4-monolayer MoSe2 film in the AbA/BcB/CaC/AbA configuration, stacking listed bottom to top, anions in uppercase by LDA (remark: not checked against measurements) => vdW gap d_vdW between layers 1 and 2 from the bottom (atomic plane to atomic plane) 3.039 Å, vdW gap d_vdW between layers 2 and 3 from the bottom (atomic plane to atomic plane) 3.044 Å, vdW gap d_vdW between layers 3 and 4 from the bottom (atomic plane to atomic plane) 3.040 Å
5-layer stack of MoS2 in AbA BcB CaC AcA CaC stacking, stacking listed bottom to top, anions in uppercase by r2SCAN+rVV10 => vdW gap d_vdW between layers 1 and 2 from the bottom (atomic plane to atomic plane) 3.098 Å, vdW gap d_vdW between layers 2 and 3 from the bottom (atomic plane to atomic plane) 3.089 Å, vdW gap d_vdW between layers 3 and 4 from the bottom (atomic plane to atomic plane) 3.108 Å, vdW gap d_vdW between layers 4 and 5 from the bottom (atomic plane to atomic plane) 3.117 Å
a 4-layer stack of WSe2 in AbA BcB CaC BcB stacking, sites lettered from the bottom, anions in capitals by optB86b-vdW (remark: not checked against measurements) => vdW gap d_vdW between layers 1 and 2 from the bottom (atomic plane to atomic plane) 3.198 Å, vdW gap d_vdW between layers 2 and 3 from the bottom (atomic plane to atomic plane) 3.198 Å, vdW gap d_vdW between layers 3 and 4 from the bottom (atomic plane to atomic plane) 3.198 Å
AbA CaC AbA stacked MoSe2/MoSe2/WSe2 heterostructure with WSe2 on top, sites labeled bottom to top, uppercase for anions and lowercase for cations, strained to the same lattice parameter by optB86b-vdW (remark: not checked against measurements) => vdW gap d_vdW between layers 1 and 2 from the bottom (atomic plane to atomic plane) 3.167 Å, vdW gap d_vdW between layers 2 and 3 from the bottom (atomic plane to atomic plane) 3.187 Å
a stack of MoS2, WS2 and WS2 (bottom to top) in AbA BaB AbA stacking, sites lettered from the bottom, anions in capitals, strained to a common lattice by r2SCAN+rVV10 (remark: not checked against measurements) => vdW gap d_vdW between layers 1 and 2 from the bottom (atomic plane to atomic plane) 3.125 Å, vdW gap d_vdW between layers 2 and 3 from the bottom (atomic plane to atomic plane) 3.133 Å
a 3-layer stack of InSe in AbbA BccB CaaC stacking, sites lettered from the bottom, anions in capitals by r2SCAN+rVV10 => vdW gap d_vdW between layers 1 and 2 from the bottom (atomic plane to atomic plane) 3.125 Å, vdW gap d_vdW between layers 2 and 3 from the bottom (atomic plane to atomic plane) 3.125 Å
3-layer stack of GaS in AbbA BccB CbbC stacking, stacking listed bottom to top, anions in uppercase by r2SCAN+rVV10 => vdW gap d_vdW between layers 1 and 2 from the bottom (atomic plane to atomic plane) 3.183 Å, vdW gap d_vdW between layers 2 and 3 from the bottom (atomic plane to atomic plane) 3.207 Å
a stack of α-In2Se3-type In2S3 (fourfold side down), α-In2Se3-type In2S3 (fourfold side down) and α-In2Se3-type In2S3 (fourfold side up) (bottom to top) in AbBcA BcCaB CbAaC stacking, sites lettered from the bottom, anions in capitals by r2SCAN+rVV10 (remark: not checked against measurements; rough, as the gap is nearly or fully closed) => vdW gap d_vdW between layers 1 and 2 from the bottom (atomic plane to atomic plane) 2.982 Å, vdW gap d_vdW between layers 2 and 3 from the bottom (atomic plane to atomic plane) 2.981 Å
3-layer stack of WSi2N4 in AbBcBbA BcCaCcB AbBcBbA stacking, stacking listed bottom to top, anions in uppercase by LDA (remark: not checked against measurements) => vdW gap d_vdW between layers 1 and 2 from the bottom (atomic plane to atomic plane) 3.001 Å, vdW gap d_vdW between layers 2 and 3 from the bottom (atomic plane to atomic plane) 3.001 Å
5-layer stack of WS2 in AbA BcB CbC AcA CaC stacking, stacking listed bottom to top, anions in uppercase by optB86b-vdW (remark: not checked against measurements) => vdW gap d_vdW between layers 1 and 2 from the bottom (atomic plane to atomic plane) 3.067 Å, vdW gap d_vdW between layers 2 and 3 from the bottom (atomic plane to atomic plane) 3.073 Å, vdW gap d_vdW between layers 3 and 4 from the bottom (atomic plane to atomic plane) 3.066 Å, vdW gap d_vdW between layers 4 and 5 from the bottom (atomic plane to atomic plane) 3.075 Å
5-layer stack of BN in Ab Ca Ab Bc Ca stacking, stacking listed bottom to top, anions in uppercase by r2SCAN+rVV10 => vdW gap d_vdW between layers 1 and 2 from the bottom (atomic plane to atomic plane) 3.275 Å, vdW gap d_vdW between layers 2 and 3 from the bottom (atomic plane to atomic plane) 3.262 Å, vdW gap d_vdW between layers 3 and 4 from the bottom (atomic plane to atomic plane) 3.264 Å, vdW gap d_vdW between layers 4 and 5 from the bottom (atomic plane to atomic plane) 3.277 Å
3-layer stack of MoSi2N4 in AbBcBbA BaAcAaB AbBcBbA stacking, stacking listed bottom to top, anions in uppercase by LDA (remark: not checked against measurements) => vdW gap d_vdW between layers 1 and 2 from the bottom (atomic plane to atomic plane) 2.856 Å, vdW gap d_vdW between layers 2 and 3 from the bottom (atomic plane to atomic plane) 2.856 Å
stack of α-In2Se3 (fourfold side up), α-In2Se3 (fourfold side down) and α-In2Se3 (fourfold side down) (bottom to top) in AcBbA CbBaC AbBcA stacking, stacking listed bottom to top, anions in uppercase by LDA (remark: not checked against measurements; rough, as the gap is nearly or fully closed) => vdW gap d_vdW between layers 1 and 2 from the bottom (atomic plane to atomic plane) 2.810 Å, vdW gap d_vdW between layers 2 and 3 from the bottom (atomic plane to atomic plane) 2.835 Å
van der Waals stack of 3 GaSe monolayers in AbbA-BccB-CaaC registry, stacking listed bottom to top, anions in uppercase by rev-vdW-DF2 (remark: not checked against measurements) => vdW gap d_vdW between layers 1 and 2 from the bottom (atomic plane to atomic plane) 3.217 Å, vdW gap d_vdW between layers 2 and 3 from the bottom (atomic plane to atomic plane) 3.217 Å